First-principles data

Cr₃Si₄ (I4/mmm, No. 139); DFT-r2SCAN; shear modulus: 168 GPa; Young's modulus: 402 GPa
MoNiP (Pnma, No. 62); DFT-r2SCAN; shear modulus: 77 GPa; Young's modulus: 210 GPa
LiRhBi₂ (P3̄m1, No. 164); DFT-r2SCAN; shear modulus: 18 GPa; Young's modulus: 48 GPa
Sr4Nb2O9 (P63/m); DFT-r2SCAN; shear modulus: 43 GPa; Young's modulus: 113 GPa
PtSiSb (Pbca, No. 61); DFT-r2SCAN; shear modulus: 86 GPa; Young's modulus: 212 GPa
AuIn₈As₇S₃₂ (P1, No. 1); r2SCAN+rVV10; shear modulus: 11 GPa; Young's modulus: 29 GPa
Gd₄PbSb₂ (I4̄2d, No. 122); r2SCAN+rVV10; shear modulus: 35 GPa; Young's modulus: 90 GPa
Ti₂CdC (P6₃/mmc, No. 194); DFT-r2SCAN; shear modulus: 70 GPa; Young's modulus: 178 GPa